Task: estimate the DFT-HSE06 result for an interstitial iridium atom (Ir_i) in baddeleyite-type HfO2 (charge 0, spin 1/2, about C1 symmetry, nucleus: Ir with 4 O at 2.07 to 2.47 Å and 4 Hf at 2.51 to 2.83 Å, part of the defect and with the most spin) (remark: transition-metal guests' couplings missed their lab check; this charge is never the stable one; much of the isotropic part may be the PAW potential's error; the PAW potential made test molecules' isotropic parts too large; the orbital term is left out, and may be large; the isotropic part lacks core polarization; in a test radical the isotropic part was over 25% off the all-electron value).
Answer: smallest-magnitude principal value of the ¹⁹³Ir hyperfine tensor 174 MHz, intermediate-magnitude principal component of the Ir-193 HFC tensor 215 MHz and principal ¹⁹³Ir hyperfine coupling constant (largest in magnitude) 223 MHz

Q: What does LAK on r2SCAN geometries give for a Ga atom (bonded to 4 O; 3.91 Å from the defect) at an O vacancy holding two H (charge +2; as one H on metal and a hydroxyl; the missing O was bonded to 2 In and 2 Zn; nearest metals In at 2.1 Å, In at 2.1 Å, Zn at 2.2 Å, Zn at 2.5 Å and Ga at 3.4 Å) in amorphous InGaZnO4 (cooled at 3 K/ps) (remark: such values missed their lab check; a learned potential made the glass)?
A: The ⁷¹Ga quadrupolar coupling constant C_Q is 12.0 MHz.

Task: estimate the rev-vdW-DF2 result for the TS geometry for migration of atomic oxygen into the TiSi(210) surface terminated by both Si and Ti (axes b < c < a, 1.0 O atoms/nm², between its most stable site on the surface and that up to 2.15 Å deep).
Answer: maximum host-atom displacement 0.73 Å and elastic strain energy stored in the host lattice 1.51 eV

Q: What does rev-vdW-DF2 give for an ordered monolayer of the alkyne C10H18 (R-C≡CH → RCC* + ½ H2, R = octyl) on clean Ag(111) (4.63 × 10¹⁴ molecules/cm², 1 per cell) (remark: this kind of calculation missed its lab check; such changes were mostly too negative)?
A: The work function change upon coating is -1.60 eV.

Q: What does r2SCAN on HSE06 geometries give for a magnesium dopant on a zirconium site adjacent to a silicon dopant on a zirconium site (Mg_Zr–Si_Zr) in monoclinic ZrO2 (charge -1, spin 1/2, about C1 symmetry, nucleus: Zr with 7 O at 2.09 to 2.19 Å, 2.09 Å from the atom with the most spin) (remark: this charge is never the stable one)?
A: The ⁹¹Zr nuclear quadrupole coupling constant (NQCC) is -32.8 MHz and the ∫(ρ↑ − ρ↓) dV over the atom's Voronoi cell is -0.020 electrons.

Q: What does DFT-PBEsol give for a single Ta adatom on Ru(0001) under 3% of biaxial compression (remark: not checked against measurements)?
A: The Ed (hopping, easiest direction) is 0.507 eV.

Q: What does r2SCAN+rVV10 give for the reaction I(g) → I(surface) on initially bare Ir(100), after adsorbing 3.4 I per nm² (1.18 nm² cell) (remark: this method missed its lab check)?
A: The average ΔE of reaction over the coverage range from zero to the present coverage is -3.72 eV.

Q: What does r2SCAN + one-dimensional multiphonon theory with HSE06 coupling give for a carbon dopant on a sulfur site (C_S) in 2H-WS2 (total magnetization (μB): 0 for q = 0, 1 for q = -1) (remark: other routes probably dominate; such values missed their lab check badly, and real capture can be far faster)?
A: The direct multiphonon hole capture cross-section at room temperature, charge state -1 is 7.9e-16 cm².

Q: What does ωB97M-V//ωB97X-D3(BJ) give for the gas-phase dissociation Ge(MeCp)2⁻ (rearranged) → Ge(MeCp)⁻ (rearranged) + MeCp (remark: not checked against measurements)?
A: The dissociation energy at 0 K is 2.34 eV.

Q: What does RPBE on rescaled r2SCAN geometries give for a free-standing [2-1-10] NW (diameter 1.08 nm) of NbSi2 (niobium silicide) (P6_222) (30 atoms per unit cell, composition Nb10Si20) (remark: this method missed its lab check on elements' work functions; partly reconstructed from the ideal cut)?
A: The work function is 4.18 eV.

Q: What does PBE0-D3(BJ)//ωB97X-D3(BJ) give for the gas-phase dissociation Ga(NH2)(NHtBu)2 → Ga(NHtBu)2 + NH2 (remark: not checked against measurements)?
A: The dissociation energy at 0 K is 3.62 eV.

Task: estimate the DFT-HSE06 result for a gallium dopant on a silicon site adjacent to a zirconium dopant on a silicon site (Ga_Si–Zr_Si) in quartz (SiO2) (P3_221) (spin magnetic moments of 2 and 1 μB in charge states +1 and 0, respectively, metastable in charge state 0) (remark: it has rearranged away from the named sites; the same atoms are lower as another defect; from an extrapolated curve; such values missed their lab check).
Answer: E_rel (q = +1, from the q = 0 geometry) 2.04 eV

Q: What does one-shot HSE06 on r2SCAN+rVV10 orbitals and geometries give for a free-standing (110) film of 6 cation layers cut from rutile (P42/mnm) TiO2 (2×1 cell, bare, doped with 1 Ce for Ti per 38 Å² cell, dopants in the outermost cation layer) (remark: not checked against measurements; one-shot gaps come out too wide in this compound; the k-mesh can miss a band edge)?
A: The electron affinity (EA) at the face closest to the dopants is 2.73 eV, the surface electron affinity on the side of the slab furthest from the dopant atoms is 4.50 eV and the calculated bandgap (counting any surface states) is 3.8 eV.

Task: estimate the DFT-HSE06 result for S on C's site next to interstitial C in 4H-SiC (P63mc) (on the hexagonal site of C, net spin 0 μB at charge +2 and 1 μB at charge +1) (remark: it has rearranged away from the named sites; the pair isn't bound at some charges).
Answer: (+2/+1) defect level above the top of the valence band 1.26 eV and (+2/+1) defect level below the bottom of the conduction band 1.88 eV

Q: What does DFT-HSE06 give for one H sitting in an O vacancy of amorphous In-Si oxide having In:Si = 14:1 (remark: a learned potential made the glass; not checked against measurements; in r2SCAN it would probably ionise first at some sites)?
A: The site-to-site standard deviation of the minimum single-hop barrier from metal-bound H to a hydroxyl, q = +1 is 0.23 eV and the lowest single-hop barrier, standard deviation over sites (q = +1, H moves among the metals) is 0.28 eV.

Task: estimate the detailed balance with unit sticking on optB88-vdW//rev-vdW-DF2 result for SiCl2F2* on Si/Ti-terminated Ti5Si3(0001) (remark: the same calculation in rev-vdW-DF2 missed its lab check on binding energies; the program warned about an electronic state).
Answer: log10 of the desorption rate constant in s⁻¹ at 200 °C -5.8, log10 of the desorption rate constant in s⁻¹ at 300 °C -1.9 and log10 of the desorption rate constant in s⁻¹ at 400 °C 0.8

Q: What does r2SCAN on HSE06 geometries give for a substitutional beryllium impurity adjacent to a substitutional sulfur impurity (Be_C–S_C) in diamond (C) (charge -1, spin 1/2, about Cs symmetry, nucleus: C with 4 C at 1.51 to 1.56 Å, 2.96 Å from the atom with the most spin, mean of 2 alike)?
A: The ∫(ρ↑ − ρ↓) dV over the atom's Voronoi cell is 0.008 electrons.

Task: estimate the DFT-r2SCAN result for an O atom (bonded to 1 In and 3 Zn; 2.58 Å from the defect) at an O vacancy (charge 0; the missing O was bonded to 4 Zn; nearest metals Zn at 1.4 Å, Zn at 1.6 Å, Zn at 1.7 Å, Zn at 2.3 Å and Zn at 3.1 Å) in amorphous In-Zn-O with In:Zn = 1:2 (remark: not checked against measurements; a learned potential made the glass; with the core hole its sign may differ).
Answer: initial-state chemical shift of the O 1s binding energy from its mean in the defect-free film 0.13 eV and initial-state O 1s core-level binding energy shift relative to the same atom in the defect-free structure 0.11 eV

Q: What does r2SCAN+rVV10 give for a neutral In atom on Ge's site in Cl-covered Ge(110) (1.36 nm² cell) (remark: includes the strain of a crowded layer)?
A: The mean In–host bond length with In in the top atomic layer is 2.69 Å, the average indium–host bond length (indium in the second atomic layer) is 2.58 Å, the mean In–host bond length with In two atomic layers below the topmost layer is 2.58 Å, the average In–host bond length in the fourth layer is 2.57 Å, the mean distance from indium in the sixth atomic layer to its bonded host neighbours is 2.56 Å and the average length of the In–host bonds at a top-layer site lacking its Cl is 2.59 Å.

Task: estimate the DFT-r2SCAN result for a tantalum dopant on a niobium site (Ta_Nb) in Nb4N3 (niobium nitride) (I4/mmm) (energetically preferred site among the inequivalent ones).
Answer: Ta Bader charge 1.30 e, Ta site moment, m(Ta) 0 μ_B, defect relaxation volume -0.3 Å3 and d_min(Ta-N) 2.13 Å

Q: What does DD-RSH-CAM + a hydrogenic model with r2SCAN's band mass give for an interstitial lithium atom (Li_i) in ordered In0.25Al0.75As (P-43m) (ordered alloy) (remark: a lower state may be missing; this method missed its lab check)?
A: The (+1/0) defect level above the top of the valence band is 2.20 eV and the (+1/0) defect level below the bottom of the conduction band is 0.06 eV.

Q: What does binary-encounter-Bethe (BEB) theory on G0W0 levels//ωB97X-D3(BJ) give for gaseous SiH3(NCO) (name: (isocyanato)silane) (remark: not checked against measurements)?
A: The position of the maximum in the electron ionisation cross-section is 79 eV.

Q: What does LAK on r2SCAN geometries give for an O atom (of a hydroxyl; neighbours In at 2.17 Å (which has 5 O), In at 2.30 Å (5 O), In at 2.36 Å (5 O); H at 0.970 Å; 0.97 Å from the defect) at two interstitial H from a split H2 (charge 0; as one H on metal and a hydroxyl; the metals nearest to either H are In at 1.8 Å, Zn at 2.3 Å, Zn at 2.4 Å, In at 2.8 Å and In at 2.8 Å) in amorphous In-Zn-O with In:Zn = 5:1 (remark: such values missed their lab check; a learned potential made the glass)?
A: The ¹⁷O quadrupole coupling constant (C_Q) is -6.48 MHz and the asymmetry ηQ of the quadrupole coupling tensor is 0.22.

Q: What does binary-encounter-Bethe (BEB) theory on G0W0 levels//ωB97X-D3(BJ) give for gaseous NbO2Br (name: bromodioxoniobium) (remark: not checked against measurements)?
A: The electron collisional ionisation rate coefficient in a Maxwellian plasma with kT_e = 2 eV is 2.4e-16 m³/s, the electron collisional ionisation rate coefficient in a Maxwellian plasma with kT_e = 3 eV is 2.3e-15 m³/s, the electron collisional ionisation rate coefficient in a Maxwellian plasma with kT_e = 5 eV is 1.6e-14 m³/s and the electron collisional ionisation rate coefficient in a Maxwellian plasma with kT_e = 10 eV is 8.1e-14 m³/s.

Task: estimate the HSE06 ΔSCF on HSE06+D3(BJ) geometries result for a Hf atom (bonded to 5 O at 1.95 to 2.24 Å and 1 F at 2.18 Å; bonded to the added F; 2.3 Å into the amorphous HfO2 from the interface) at an O vacancy with added F (charge +1; 1.0 Å into the amorphous HfO2 from the interface) in a stack of a-HfO2 on monolayer MoS2 (remark: atoms' shifts narrowly missed their lab check; one small model of the interface; the frozen core made Hf's shifts 21% too large in test molecules).
Answer: Hf 4f chemical shift relative to the same atom in the absence of the defect 0.74 eV

Task: estimate the TASK on r2SCAN+rVV10 geometries result for an orthorhombic (Pca2_1) ZrO2(001) ferroelectric capacitor with Ir(111) electrodes at zero bias (tFE = 8 cation layers, Ir (fcc) strained to the FE, abrupt interfaces, single domain, P referenced to Fm-3m fluorite) (remark: not checked against measurements; the electrode is strained by up to 6.2%).
Answer: electric field across the film thickness (negative when opposing the polarisation) -0.2 MV/cm

Task: estimate the r2SCAN-D4/SMD//B3LYP-D4 result for the aqueous cleavage of the Si-O bond of Si(CH3)(OH)2-OSiH3 (a cluster model of a low-k organosilicate) by water (1 further explicit water, in pure water, direct path with no adduct) (remark: this method missed its lab check; the change with temperature is unreliable).
Answer: log10 of the pseudo-first-order Eyring rate constant per bond in s⁻¹ at 80 °C in pure water -5.6 and log10 of the pseudo-first-order Eyring rate constant per bond in s⁻¹ at 160 °C in pure water -3.7

Task: estimate the ωB97X-D3(BJ) result for an intermediate of the gas-phase ligand exchange WH3F3 + BH3 → WH4F2 + BH2F (singlet, with both the old and the new bonds).
Answer: W–F distance (bond broken in the reaction) 2.12 Å, W-F Mayer bond order (bond broken by the reaction) 0.35, B–H distance (bond broken in the reaction) 1.32 Å, B-H Mayer bond order (bond broken by the reaction) 0.61, tungsten–hydrogen distance for the bond that the reaction forms 1.95 Å and bond order (Mayer) of the W–H bond formed on going from reactants to products 0.30

Task: estimate the DFT-HSE06 result for an interstitial platinum atom (Pt_i) in Al2MgO4 spinel (Fd-3m) (remark: a lower state may be missing; the guest may have taken a host atom's site; a further charge may be stable; this method missed its lab check).
Answer: highest thermodynamically stable charge state 4 e and minimum stable charge state -2 e

Task: estimate the r2SCAN ΔSCF on r2SCAN+rVV10 geometries result for an F atom (bonded to 3 Ta of the surface; one of 5 alike) of reacted SF6 (split into FS (on Ta) and 5 × F (on Ta)) on clean Ta(110) (0.81 nm⁻² coverage) (remark: not checked against measurements; other products may be lower).
Answer: F 1s binding energy shift relative to F bonded to S in gas-phase SF6 (work function of the adsorbate-free surface added) -4.50 eV, F 1s BE shift, initial-state part (adsorbate-free surface WF added, reference: F bonded to S in gas-phase SF6) -0.56 eV and electronic relaxation part of the work-function-corrected fluorine 1s XPS shift vs. F attached to S in SF6 vapour (Φ of the adsorbate-free surface added) -3.94 eV

Task: estimate the ωB97M-V/C-PCM//B3LYP-D4 with no outer waters result for the stepwise complex formation reaction [Fe(H2O)6]²⁺ + Br⁻ ⇌ [FeBr(H2O)5]⁺ + H2O in aqueous medium (remark: the same calculation in ωB97M-V/SMD missed its lab check).
Answer: decadic logarithm of the complexation constant at 25 °C 5.0

Task: estimate the HISS result for a regular Si-Si bond with added H and F near the interface of SiO2 on Si(001) (model 3) (in the silicon, 1.6 Å away from interface 1) (remark: one site in one model; the defect moves or rebonds away from this site; its depth differs with its charge; not checked against measurements).
Answer: fixed-charge (q = +1) binding energy relative to free H and F atoms, positive if bound 7.64 eV